DFT results

rev-vdW-DF2 predicts that Sn5MgO6 (space group P4mm) (+2.25% biaxial strain in the (001) plane) has a computed smallest valence-to-conduction band gap at the same k-point of 1.538 eV.